IrCl adsorbed on Si-terminated IrSi(011) (axes b < a < c) precovered with 2.5 Cl per nm² (1.57 nm² cell) was studied in rev-vdW-DF2, where its shortest Ir–Si bond length between adsorbate and surface equals 2.26 Å, its shortest Ir_ads–Ir_surf distance equals 2.62 Å and its Ir–Cl bond length in the adsorbate equals 2.25 Å.